## AlN, Al vacancy defect next to a N vacancy defect, total spin moment of 1 μB in the -1 charge state and 0 μB in the -2 charge state
HISS results
remark: a lower electronic state was found; such barriers missed their lab check, and real ones can be far lower
classical barrier for electron capture at charge state -1 (configuration-coordinate diagram): 1.00 eV
activation barrier for capture of an electron at charge -1, Marcus model: 1.02 eV
Marcus activation energy for hole capture by the defect in charge state -2: 0.67 eV

## Ge–O bond rupture on acid hydrolysis of Ge(OH)3-OH with H3O⁺ in aqueous medium, 3 additional explicit water molecules, 1 M etchant, associative mechanism
LC-ωPBE-D3(BJ)/SMD//B3LYP-D4 results
remark: this method missed its lab check; the change with temperature is unreliable; probably too high, as the hydronium must stay beside the bond
log10(k_Eyring/s⁻¹) per bond at 80 °C with 1 mol/L etchant: 3.6
log10(k_Eyring/s⁻¹) per bond at 160 °C with 1 mol/L etchant: 3.4

## the gas-phase ligand exchange SnH2(CH3)2 + SiH4 → SnH3(CH3) + SiH3CH3
CCSD(T)//ωB97X-D3(BJ) results
remark: not checked against measurements; its basis overbinds saddles with such heavy atoms, so the barrier is probably too low
H(TS) − H(separated reactants) at 298 K on the singlet (S = 0) surface: 266.0 kJ mol⁻¹

## titanium-doped Hf0.25Zr0.75O2, monoclinic P21/c polymorph, 6.25% cation-site doping, zero stress, one Zr23Hf7Ti2O64 special quasirandom structure (SQS)
LDA results
remark: not checked against measurements
energy relative to the polar orthorhombic Pca2_1 phase: -45.2 meV per formula unit

## the reaction Rh(MeCp)(chd)* → Rh(MeCp)* + chd* on Rh(111) precovered with 7.6 CO per nm², 1.57 nm² cell, chd: 1,3-cyclohexadiene
harmonic transition-state theory on rev-vdW-DF2 results
remark: this method missed its lab check on clean surfaces' barriers; the barrier may be too high, as the path starts above the reactants' lowest state; may be too fast, as any rise to the separated fragments isn't counted
log10 of the rate constant of the forward reaction in s⁻¹ at 200 °C: -0.5
log10 of the rate constant of the forward reaction in s⁻¹ at 300 °C: 1.8
log10 of the rate constant of the forward reaction in s⁻¹ at 400 °C: 3.3

## rearranged OH-terminated amorphous SiO2 after adsorption of 0.7 HCl/nm², removal of one surface atom as H2O(g), cell area 1.45 nm²
r2SCAN+rVV10 results
remark: not checked against measurements; a rebuilt layer, which a real surface needn't reach; an upper bound; one patch of a glass that a learned potential made
energy required for removal at the least strongly held site found, any ligands being taken from the surface: 1.02 eV

## monoclinic ZrO2 in P21/c, Mn on Zr's site, charge 0, spin 3/2, about C1 symmetry, nucleus: O with 1 Mn at 1.84 Å and 2 Zr at 2.10 to 2.18 Å, 1.84 Å from the atom with the most spin
HSE06 results
Fermi contact hyperfine coupling a_iso of ¹⁷O: 1.02 MHz
axial component of the ¹⁷O hyperfine tensor, (A∥ − A_iso)/2: 4.90 MHz
¹⁷O quadrupolar coupling constant C_Q: -4.88 MHz
η_EFG: 0.31
Voronoi spin population of the atom: 0.011 electrons
s contribution to the site's PAW-sphere spin magnetisation: -0.001 electrons

## formation of [Sn(C2H7NO)(OH)(H2O)]⁺(aq) from [Sn(C2H8NO)(OH)(H2O)2]²⁺(aq) with release of H⁺ and H2O into solution, ligand, in any protonation state: ethanolamine
PBE0-D3(BJ)/SMD//B3LYP-D4 with 12 explicit outer waters results
remark: the same calculation in ωB97M-V/SMD missed its lab check; the method's mean absolute error on like measurements is 2.2 log units
acidity constant pK_a at 25 °C: 4.2

## clean In0.5Ga0.5As(110) surface, surface As atom (bonded to 2 Ga and In, and to F of the adsorbate; 0.6 Å below the adsorbate-free surface's top heavy atom) beside reacted XeF2 (split into Xe (with no bond to the surface), F (on Ga) and F (on As)), coverage 0.69 × 10¹⁴ cm⁻²
r2SCAN ΔSCF on r2SCAN+rVV10 geometries results
remark: its lab check passed, but had no case like this; the alloy is an ordered stand-in; other products may be lower
As 3d5/2 CLS relative to the substrate component: 1.43 eV
initial-state contribution to the substrate-referenced arsenic 3d5/2 binding-energy shift: 1.13 eV
ΔBE_final(As 3d5/2) vs. substrate peak: 0.30 eV

## (100) AgCl, reaction Ag* + Cl* + HBr(g) → Ag vacancy + AgBr(g) + HCl(g) at a top Ag atom (originally bonded to 4 Cl), cell area 1.81 nm²
ωB97M-V//r2SCAN+rVV10 results
remark: r2SCAN+rVV10 missed its lab check on which materials etch; the whole slab distorted, so it may not be the real surface
total reaction energy per atom removed: 2.82 eV

## Si(OCH2)(OCH3)3 + NH3 abstraction channel of the gas-phase Si(OCH3)4 + NH2 reaction
ωB97M-V//ωB97X-D3(BJ) results
ratio of the Eckart tunneling-corrected to the uncorrected rate constant for the highest TS at 100 °C: 7.9
ratio of the Eckart tunneling-corrected to the uncorrected rate constant for the highest TS at 200 °C: 3.6
ratio of the Eckart tunneling-corrected to the uncorrected rate constant for the highest TS at 300 °C: 2.4
ratio of the Eckart tunneling-corrected to the uncorrected rate constant for the highest TS at 400 °C: 1.9

## Pca2₁ ZrO2 with 6.25% Lu on cation sites, compensated by vacancies on 1.56% of O sites, (111) film with ε_xx = ε_yy = 0% in the film plane, one Zr30Lu2O63 SQS supercell, all polar units switched together via the tetragonal phase
LDA results
remark: not checked against measurements
polarization reversal barrier: 27.4 meV per formula unit
energy difference between the reversed and initial states at fixed dopant positions: 7.7 meV per formula unit
P_sp (half the switching charge along c): 51.2 μC cm⁻²

## (2×1)-reconstructed Si0.5Ge0.5(100) surface with one H bonded to each dimer atom and 0.8 HCl per nm² added afterward, recoil ejection of H from the surface, H atom 0.41 Å below the topmost atom, with 1 H-Ge bond to the surface, recoil along the outward surface normal, 1.22 nm² cell, 0 K
r2SCAN+rVV10 on r2SCAN geometries results
remark: not checked against measurements
frozen-geometry removal energy E_rem of neutral H: 3.19 eV

## cubic Y2O3 in Ia-3, Ca substitutional on Y next to a Si substitutional on Y, charge -1, spin 1/2, on the Y site with 6 O at a mean 2.28 Å and the Y site with 6 O at a mean 2.28 Å, about C1 symmetry, nucleus: O with 4 Y at 2.21 to 2.30 Å, 4.18 Å from the atom with the most spin
HSE06 results
remark: this charge is never the stable one
¹⁷O A-tensor eigenvalue of smallest magnitude: -11.4 MHz
¹⁷O HFC principal value A_ii (second largest in magnitude): -11.8 MHz
largest-magnitude principal value of the ¹⁷O hyperfine tensor: -19.6 MHz
A_iso^core(¹⁷O): 1.59 MHz

## hydroxyl-terminated beta-Ga2O3 (010) surface carrying 5.8 OH/nm² at terminal sites and 5.8 OH/nm² at bridging sites, surface O atom (bonded to 2 Ga, and to Ga of the adsorbate; 1.8 Å below the adsorbate-free surface's top heavy atom) beside the adsorbed product of the step O-GaMe2* + O3 → O-GaMe(OOOMe)* (earlier: GaMe3 binds at O-H and loses Me as CH4), coverage 0.73 × 10¹⁴ cm⁻²
HSE06 ΔSCF on r2SCAN+rVV10 geometries results
remark: its lab check passed, but had no case like this; the product may have lower forms
O 1s core ionization energy (relative to the vacuum level of the surface with no adsorbate, calibrated using one experimental peak): 536.22 eV
O 1s CLS relative to the substrate component: 0.46 eV

## aqueous cleavage of the Si-O bond of Si(OH)2F-OH by HF2⁻ with NH4⁺, with 3 extra water molecules treated explicitly, 1 mol L⁻¹ preassembled etchant, via an associative pathway
ωB97M-V/SMD//B3LYP-D4 results
remark: this method missed its lab check
Gibbs free energy of activation ΔG‡ at 25 °C for the greatest climb from the reactants or any previously reached minimum: 29.4 kJ mol⁻¹
log10(k_Eyring/s⁻¹) per bond at 25 °C with 1 mol/L pre-associated etchant: 7.6

## a-In–Ga–Zn–O with cation ratio In:Ga:Zn = 1:3:2, Zn atom (bonded to 4 O at 1.87 to 2.01 Å), pristine, quenched model 8
LAK on r2SCAN geometries results
remark: such values missed their lab check; a learned potential made the glass
electric quadrupole interaction constant C_Q(⁶⁷Zn): -25.2 MHz

## bilayer of GaSe-type Ga2SSe (S-Ga-Ga-Se from the bottom) on GaSe-type Ga2SSe (Se-Ga-Ga-S from the bottom) with its upper layer shifted 1/6 of the cell's long diagonal from AbbA AccA stacking, sites lettered from the bottom, anions in capitals, AbbA BaaB is at 1/3
r2SCAN+rVV10 results
remark: not checked against measurements
energy relative to AbbA BaaB stacking: 43.81 meV per unit cell
interlayer gap Δz between the interfacial atomic planes: 3.550 Å

## SiHBr adsorbed on Si-terminated HfSi(210) (axes b < c < a)
rev-vdW-DF2 results
remark: this method missed its lab check
ΔE_f (vs. SiH4(g), HBr(g), H2(g)): -1.95 eV

## clean aluminum (111) surface, ordered monolayer of the phosphonic acid C4H11O3P (R-PO(OH)2 → RPO3H* + ½ H2, R = butyl), 1-molecule cell, 4.84 molecules/nm²
rev-vdW-DF2 results
remark: this kind of calculation missed its lab check
height of the monolayer's topmost atom above that of the uncoated surface, excluding hydrogen atoms: 7.4 Å

## a-In–Ga–Zn–O with cation ratio In:Ga:Zn = 2:1:1, metal atom (of those within 4 Å) whose 1s level changes most at interstitial H (charge +1)
r2SCAN ΔSCF results
remark: not checked against measurements; a learned potential made the glass; without the cell's charged background, about 0.2 eV higher per unit of positive charge; some sites aren't minima in HSE06; some sites include a lasting rearrangement of the glass
average Zn 2p chemical shift at 7 zinc sites from the mean zinc binding energy in the defect-free film: 0.23 eV
lowest Zn 2p binding energy shift among 7 Zn sites with respect to the Zn average in the defect-free film: -0.05 eV
Zn 2p core-level binding energy shift relative to the Zn average in the defect-free film (maximum over 7 sites where the atom is Zn): 0.67 eV

## perovskite SrTiO3 with 4 Ca for Sr in 8 formula units, one quasi-random cell, (111) film at -2% biaxial strain, space group P1
r2SCAN+rVV10 results
remark: not checked against measurements
mean in-plane stress (positive for tension): -6.9 GPa

## isolated SnO2(001) slab of 10 cation planes built from the α-PbO2-like Pbcn phase, Miller indices referred to a 4.7 × 5.7 × 5.2 Å cell, clean surface
one-shot HSE06 on r2SCAN+rVV10 orbitals and geometries results
remark: not checked against measurements; the k-mesh can miss a band edge
E_vac − E_VBM averaged over both surfaces: 8.39 eV
E_ea averaged over the two sides: 6.08 eV
theoretical electronic band gap (counting any surface states): 2.31 eV

## hydroxylated m-HfO2(-111) slab carrying 2.3 terminal OH, 2.3 bridging OH and 2.3 H2O per square nanometre, reaction O-H* + SiCl4 → O-SiCl3* + HCl (first ligand exchange), simulation cell of area 1.31 nm²
HSE06-D3(BJ)//r2SCAN+rVV10 results
remark: not checked against measurements; other bonds change too
net energy change from isolated reactants to isolated products: -0.56 eV

## unterminated 4H-SiC(11-20) surface, surface C atom (bonded to 3 Si, and to Si of the adsorbate; 0.1 Å above the adsorbate-free surface's top heavy atom) beside reacted SiCl4 (split into Cl3Si (on C and Si) and Cl (on Si)), coverage 0.93 × 10¹⁴ cm⁻²
r2SCAN on r2SCAN+rVV10 geometries results
remark: other products may be lower
ground-state partial charge on C from Bader analysis: -2.69 e
net Bader charge of the core-ionized carbon atom, core-hole charge included: -2.35 e

## Ru(0001) with hcp-site O at one-quarter-monolayer coverage in a (2×2) arrangement, band of the Hf-N stretch of N bonded to two C, Hf and Ru (mixed with the skeletal bend at N bonded to two C, Hf and Ru; one mode per cell) at the reacting site after the step Hf(NMe2)4 → Hf(NMe2)3* + NMe2*, simulation cell of 1.0 nm²
r2SCAN+rVV10 results
remark: such values missed their lab check in r2SCAN+rVV10; the product may have lower forms
harmonic vibrational frequency: 524 cm^-1
vibrational wavenumber in the harmonic approximation with hydrogen exchanged for deuterium: 465 cm^-1

## ZrSi2 in Cmcm, Nb diffusion by exchange with a vacancy, replacing Zr, paired with a vacancy on the Zr sublattice, axis lengths c < a < b
optB86b-vdW on r2SCAN geometries results
remark: the same calculation in r2SCAN missed its lab check
activation energy of diffusion at a fixed vacancy concentration: 5.09 eV

## rutile TiO2, vanadium substitutional on Ti, total spin moment of 0 μB in the +1 charge state and 1 μB in the 0 charge state
r2SCAN results
remark: depends on the cell's size; such energies were too low in their lab check
vertical defect-to-conduction-band transition energy, initial charge 0: 1.79 eV

## reaction Al(iPr-amd)(CH3)* → Al(iPr-amd)* + CH3* on Co(0001), iPr-amd: N,N'-diisopropylacetamidinate
optB88-vdW//rev-vdW-DF2 results
remark: this method puts whole depositions too far uphill
reaction energy with each species adsorbed separately: -0.24 eV

## MoN in Pnma, Zn on Mo's site, rich limits set by the pure elements or spontaneous vacancies, ignoring other compounds
optB86b-vdW on r2SCAN geometries results
remark: not checked against measurements; the perfect host can distort, which makes this less sure
solution energy of Zn under Mo-rich conditions, relative to bulk Zn: 1.54 eV
solution energy of Zn under N-rich conditions, relative to bulk Zn: 0.47 eV

## Bi2O2Se in I4/mmm, (101) cleavage, anti-ThCr2Si2-type structure, cut between atomic planes 1.10 Å apart, with Bi outermost on both sides
r2SCAN results
remark: on a k-mesh that may miss the band edges
theoretical band-gap energy at an unrelaxed cleavage opening of 1.4 Å: 0.58 eV
theoretical band-gap energy at an unrelaxed cleavage opening of 1.9 Å: 0.63 eV
theoretical band-gap energy at an unrelaxed cleavage opening of 2.6 Å: 0.71 eV
theoretical band-gap energy at an unrelaxed cleavage opening of 3.6 Å: 0.78 eV

## alpha-Al2O3, O vacancy defect next to an O vacancy defect, total spin moment of 0 μB in the 0 charge state and 1 μB in the -1 charge state
DD-r2SCAN results
(0/-) defect level above the top of the valence band: 8.25 eV
(0/-) defect level below the bottom of the conduction band: 1.90 eV